Simulation summary

Within r²SCAN, CuErS2 (space group Pnma) (remark: 4f moments left out) is found to have a net magnetization of 0.00 μB/atom.

Within GGA-PBE, Ni3O5 (space group C2/c) is found to have a K_0 of 188 GPa.